{"formula": "the fcc Rh(111) / C11b WSi2(110) junction", "case": "listed from the bottom up, matched at 3:1 surface cells, strained by up to 1.7%, close-packed rows parallel", "xc": "r2SCAN + Landauer transport", "remark": "this method missed its lab check on sharp joins of pure metals; an idealized interface; sensitive to the cell, as the crystal has few channels; it has moments that may be an artifact", "specific resistance [fΩ m²]": 10.1, "mean electron reflection probability (incident from the lower Rh) [%]": 96.9, "mean electron reflection probability (incident from the upper WSi2) [%]": 46.7, "Landauer conductance per area [×10¹⁵ S/m²]": 0.07076}
{"formula": "SiH3Cl* → SiH2Cl* + H* on Mo(110)", "xc": "r2SCAN+rVV10//rev-vdW-DF2", "remark": "the same calculation in rev-vdW-DF2 missed its lab check; it probably has a faster way to split; no saddle, as the path falls straight to the products", "energy of the proposed path's top above the adsorbed reactant [eV]": 0.09, "energy of the proposed path's top relative to the gas-phase reactant [eV]": -2.75}
{"formula": "β-Ga2O3", "sg": "C2/m", "case": "As on Ga's site, octahedral Ga site, charge +2, no free-carrier scattering, 1e20 defects/cm³, averaged over directions", "xc": "r2SCAN + T-matrix and Boltzmann transport", "remark": "this method missed its lab check on dopants that give free carriers", "lattice thermal conductivity at 300 K (with only the defect's mass change) [W/(m K)]": 18.7}
{"formula": "amorphous In-Ga-Zn oxide (In:Ga:Zn = 1:1:2)", "case": "In atom (neighbours O at 2.10, 2.11, 2.14 and 2.18 Å; nearest metal Zn at 2.81 Å; 2.06 Å from the defect) with the most spin in its sphere at an O vacancy (charge +1; the missing O was bonded to 3 In and 1 Zn; nearest metals Zn at 1.9 Å, In at 2.1 Å, In at 2.4 Å, In at 2.7 Å and Zn at 3.6 Å)", "xc": "LAK on r2SCAN geometries", "remark": "a learned potential made the glass; it may ionize in a larger cell; this form is never the stable one in HSE06", "net s spin on the atom (in its PAW sphere) [electrons]": 0.122, "net p spin on the atom (in its PAW sphere) [electrons]": 0.068, "net d spin on the atom (in its PAW sphere) [electrons]": 0.004}
{"formula": "a-InGaO (In:Ga = 1:1)", "case": "Ga atom (bonded to 4 O at 1.84 to 1.90 Å) (the lower in coupling of 2 such), quenched structure 1, no defects", "xc": "DFT (r2SCAN)", "remark": "such values missed their lab check; a learned potential made the glass; the sign means little, as η is near 1", "quadrupole coupling C_Q of ⁷¹Ga [MHz]": -10.0, "field-gradient asymmetry η": 0.97}
{"formula": "gas-phase dissociation Si(OMe)(OEt)⁺ → Si(OEt)⁺ + OCH3", "xc": "ωB97M-V//ωB97X-D3(BJ)", "remark": "not checked against measurements", "dissociation energy at 0 K [eV]": 2.21}
{"formula": "NO adsorbate on Si-terminated CoSi2(111) bearing 2.7 O atoms nm⁻²", "case": "surface cell area 1.12 nm²", "xc": "r2SCAN+rVV10//rev-vdW-DF2", "remark": "the same calculation in rev-vdW-DF2 missed its lab check on clean surfaces; the surface itself rearranges", "adsorption energy (negative if bound) [eV]": -2.34, "change in adsorption energy from the clean surface (positive if weaker) [eV]": -0.65}
{"formula": "Rh", "sg": "Fm-3m", "case": "isolated 1.14 nm thick (100) slab, 6 layers of atoms, upper face decorated with ordered oxygen adatoms (6.9 nm⁻²), J ∥ [001], T = 300 K", "xc": "RPBE on rescaled r2SCAN geometries", "remark": "not checked against measurements", "ballistic conductance per width (Fermi level shifted by -0.2 eV) [G₀/nm]": 21.2, "ballistic conductance per width (Fermi level shifted by -0.1 eV) [G₀/nm]": 21.3, "ballistic conductance per width (Fermi level shifted by +0.1 eV) [G₀/nm]": 21.2, "ballistic conductance per width (Fermi level shifted by +0.2 eV) [G₀/nm]": 21.9}
{"formula": "reaction Ru(EtCp)(dmpd)* → Ru(CH3C(CH)CHC(CH2)CH3)(EtCp)* + H* on Ru(0001) precovered with 7.5 NH per nm²", "case": "1.59 nm² cell, dmpd: 2,4-dimethylpentadienyl", "xc": "rev-vdW-DF2", "C-H distance in the transition state (breaking bond) [Å]": 1.56, "magnitude of the transition state's imaginary frequency (rigid slab) [cm-1]": 1017, "net Bader charge on the adsorbate in the transition state [e]": -0.24, "zero-point correction to the forward barrier [eV]": -0.22}
{"formula": "OH-functionalized amorphous SiO2 (4.1 groups/nm²)", "case": "reaction O-H* + WF6 → O-WF5* + HF (first ligand exchange), 1.45 nm² supercell", "xc": "transition-state theory on HSE06-D3(BJ)//r2SCAN+rVV10 with a ωB97M-V cluster correction", "remark": "r2SCAN+rVV10 missed its lab check on barriers; one patch of a glass that a learned potential made; the products lie above the transition state", "log10 of the rate constant of crossing the barrier in s⁻¹ (from the adsorbed state, 300 °C)": 5.9, "log10 of the rate constant of crossing the barrier in s⁻¹ (from the adsorbed state, 400 °C)": 6.7}
{"formula": "SiO2/Si(110) interface", "case": "Si atom (bonded to 4 O at 1.60 to 1.63 Å; 5.1 Å into the amorphous SiO2 from the interface) in a stack", "xc": "HSE06 ΔSCF", "remark": "atoms' shifts narrowly missed their lab check; one small model of the interface; the frozen core made Si's shifts 12% too large in test molecules; includes this model's interface dipole", "core-level Si 2p binding-energy shift (relative to the mean line inside the Si) [eV]": 4.06}
{"formula": "Cu", "sg": "Fm-3m", "case": "under a constant hydrostatic tension of 2 GPa, in tension along [111], other stresses relaxed, stress and strain counted from the hydrostatic state", "xc": "DFT (r2SCAN)", "remark": "past the first instability in r2SCAN", "distance between the Cu-Cu neighbours that the load stretches most (at 12.5% tensile strain) [Å]": 2.737, "distance between the Cu-Cu neighbours that the load stretches most (at 15% tensile strain) [Å]": 2.779, "distance between the Cu-Cu neighbours that the load stretches most (at 15.6% tensile strain) [Å]": 2.790, "distance between the Cu-Cu neighbours that the load stretches most (at 16.2% tensile strain) [Å]": 2.800, "distance between the Cu-Cu neighbours that the load stretches most (at 17.5% tensile strain) [Å]": 2.822, "distance between the Cu-Cu neighbours that the load stretches most (at 20% tensile strain) [Å]": 2.865}
{"formula": "InGaZnO4 in the amorphous phase", "case": "O atom (neighbours Zn at 1.89 Å (which has 4 O), Zn at 1.91 Å (3 O), In at 2.07 Å (5 O); 2.46 Å from the defect) at an O vacancy (charge 0; the missing O was bonded to 1 In, 1 Ga and 1 Zn; nearest metals In at 1.4 Å, Ga at 1.6 Å, Zn at 2.3 Å, Zn at 2.8 Å and Zn at 3.0 Å)", "xc": "r2SCAN ΔSCF", "remark": "not checked against measurements; a learned potential made the glass", "core-level O 1s binding-energy shift (relative to its element's mean in the defect-free film) [eV]": -0.16}
{"formula": "gas-phase formation of MoH(O)F3 and SiH3SiH2F from MoOF4 and Si2H6 via ligand exchange", "xc": "PBE0-D3(BJ)//ωB97X-D3(BJ) (ωB97X-V for some structures)", "remark": "not checked against measurements", "activation enthalpy at 298 K (from separated reactants, singlet path) [kJ/mol]": 77.8}
{"formula": "gaseous Si(CH3)3(OC(CF3)(CHC(CF3)(O)))", "case": "10 Pa in a N2 background of 100 Pa", "xc": "unimolecular rate theory on ωB97M(2)//PBE0-D3(BJ)", "remark": "the same calculation in ωB97M-V missed its lab check on main-group rates; faster routes may be missing", "log10 of an upper bound on the total one-step unimolecular decomposition rate in s⁻¹ (100 °C)": -4.7, "log10 of an upper bound on the total one-step unimolecular decomposition rate in s⁻¹ (200 °C)": 0.0, "log10 of an upper bound on the total one-step unimolecular decomposition rate in s⁻¹ (300 °C)": 3.0, "log10 of an upper bound on the total one-step unimolecular decomposition rate in s⁻¹ (400 °C)": 5.2, "temperature at which an upper bound on the total one-step unimolecular decomposition rate reaches 0.01 s⁻¹ [°C]": 150}
{"formula": "forward step Ni(CH3N(CH2)CH2CH2N(CH3)CH3)* → Ni* + CH3N(CH2)CH2CH2N(CH3)CH3* on the mixed Ni/Si-terminated NiSi(111) surface", "xc": "harmonic transition-state theory on RPBE//rev-vdW-DF2", "remark": "the surface itself rearranges; a lower minimum than the products' lies just after the saddle", "log10 of the backward rate constant in s⁻¹ (300 °C, per site at unit coverages)": 11.1}
{"formula": "ZrO2 in the polar orthorhombic Pca2_1 structure with Y replacing 3.12% and Sc replacing 3.12% of the cations, charge-balanced by vacancies on 1.56% of the O sites", "case": "zero pressure, one Zr30YScO63 SQS", "xc": "DFT (r2SCAN)", "remark": "not checked against measurements", "Hill bulk modulus [GPa]": 202, "Hill shear modulus [GPa]": 99}
{"formula": "Nb2N", "sg": "P-31m", "case": "vacancy-mediated Si diffusion, Nb-site species + V_Nb pair, chemical-potential range cut off by elemental precipitation or spontaneous vacancies, stability against other compounds not imposed", "xc": "optB86b-vdW on r2SCAN geometries", "remark": "the same calculation in r2SCAN missed its lab check; diffusion in real samples may be far faster", "activation energy of diffusion with equilibrium vacancies (Nb-rich) [eV]": 5.36, "activation energy of diffusion with equilibrium vacancies (N-rich) [eV]": 3.78}
{"formula": "gaseous NHEt", "case": "name: ethylaminyl radical", "xc": "ωB97M-V//ωB97X-D3(BJ)", "remark": "spin-contaminated", "N 2p share of the orbital emptied by vertical ionization [%]": 79, "H 1s share of the orbital emptied by vertical ionization [%]": 14, "C 2p share of the orbital emptied by vertical ionization [%]": 5, "root-mean-square radius of the orbital emptied by vertical ionization [Å]": 1.3}
{"formula": "EtOH adsorbed on GaN(0001), with OH on three in four of the top Ga atoms and H2O on the rest", "case": "coverage 0.95 per nm², intact", "xc": "r2SCAN+rVV10", "remark": "not checked against measurements; the slab has an unscreened polarization field; the surface is metastable, as it has a lower form", "adsorption energy (negative if bound) [eV]": -0.79}
{"formula": "V_Si defect in the near-interface region of SiO2-on-Si0.75Ge0.25(001) with Si0.75Ge0.25 pseudomorphically strained to Si", "case": "0.6 Å into the Si0.75Ge0.25 from interface 2, at a site bonded to 2 O + 2 Si, Fermi level at the VBM of Si0.75Ge0.25, against Si", "xc": "HISS", "remark": "one site in one model; includes a wider rearrangement of the stack; not converged with the cell's size; not checked against measurements", "formation energy (charge +1) [eV]": 2.37, "formation energy (charge 0) [eV]": 2.55, "formation energy (charge -1) [eV]": 4.47, "formation energy (charge -2) [eV]": 5.58}
{"formula": "gadolinium-doped GaN, hexagonal BN-like polymorph with planarity enforced, 8.33% cation-site doping", "case": "0% biaxial strain relative to the wurtzite phase's (0001) plane, one Ga44Gd4N48 SQS cell", "xc": "r2SCAN+rVV10", "remark": "not checked against measurements", "lattice constant a [Å]": 3.235, "lattice constant c [Å]": 5.153}
{"formula": "one nickel atom incorporated on the iridium sublattice of IrAl at 2.3 Å below the Al/Ir-terminated (110) face", "xc": "BEEF-vdW on rescaled rev-vdW-DF2 geometries", "remark": "the same calculation in rev-vdW-DF2 missed its lab check on pure metals", "substitution energy (Ni taken from ferromagnetic solid Ni, Ir returned to solid Ir) [eV]": 0.51, "segregation energy (from the like site 4.4 Å deep, negative if this site is favored) [eV]": -0.25}
{"formula": "the reaction Co(CH3NC(CH3)NCH2)(Me-amd)* → Co(Me-amd)* + CH3NC(CH3)NCH2* on Co(0001)", "case": "Me-amd: N,N'-dimethylacetamidinate", "xc": "optB88-vdW//rev-vdW-DF2", "remark": "the same calculation in rev-vdW-DF2 missed its lab check", "activation barrier from the adsorbed reactant [eV]": 0.89}